compound, space group, method, volume [Å³/atom]
Cs2Co2PdSe4, No. 69, r²SCAN+rVV10, 26.8